Simulation summary

crystal & symmetry & case & functional & remark & energy of substitution [eV] \\
\hline
B3N2P & R32 & carbon-for-nitrogen substitution (site 2 of 2), 1 in 12 & PBE+D3(BJ) & - & 2.89 \\
tetragonal KHF2 & - & calcium-for-potassium substitution, 1 in 8 & MACE-MPA-0 (machine-learned potential) & - & -1.72 \\
SnGeS4 & I4_1/a & antimony-for-germanium substitution, 1 in 10 & r2SCAN meta-GGA & doubtful: it includes the strain energy of another functional's geometry & 1.58 \\
sinoite (Si2N2O) & - & antimony-for-silicon substitution, 1 in 12 & MACE-MPA-0+D3(BJ) (machine-learned potential) & - & 5.74 \\
Ge3Si5 & Pm & phosphorus-for-silicon substitution (site 1 of 5), 1 in 20 & r2SCAN meta-GGA & - & 0.52 \\
sodium lithium gallium hydride NaLiGaH2 & I4mm & silicon-for-gallium substitution, 1 in 5 & PBE+D4 & doubtful: it includes the strain energy of another functional's geometry & 0.47 \\
NbWS3Te & P3m1 & phosphorus-for-sulfur substitution (site 1 of 3), 1 in 12 & PBE+D3(BJ) & - & 1.73 \\
Au4Al intermetallic & R-3m & indium-for-aluminum substitution, 1 in 7 & r2SCAN meta-GGA & - & 0.91 \\
GeSi3 & P2/m & boron-for-silicon substitution (next to 1 Ge and 3 Si), 1 in 24 & DFT (PBEsol) & - & 0.73 \\
CdHgSTe & P2 & bismuth-for-tellurium substitution (next to 2 Cd and 2 Hg), 1 in 6 & PBE+D4 & doubtful: it includes the strain energy of another functional's geometry & 1.07 \\
Ge7C & P-43m & As substituting for C, 1 in 4 & DFT (PBE) & - & -2.42 \\
tin germanide SnGe3 & P6_3mc & indium-for-germanium substitution (next to 3 Ge and 1 Sn), 1 in 24 & PBE+D3(BJ) & doubtful: it includes the strain energy of another functional's geometry & 0.31 \\
bcc In & - & substitutional zinc dopant, 1 in 32 & PET-OMat-S (machine-learned potential) & - & 0.28 \\
RhCo intermetallic & P-6m2 & nickel-for-cobalt substitution, 1 in 18 & PET-OMat-S (machine-learned potential) & - & -0.01 \\
SnSiO4 & P2_1 & chlorine-for-oxygen substitution (site 3 of 8), 1 in 16 & DFT (PBEsol) & - & 3.81 \\
MgCdS2 & P4/mmm & P substituting for S (next to 2 Cd and 4 Mg), 1 in 16 & DFT (PBEsol) & - & 2.61 \\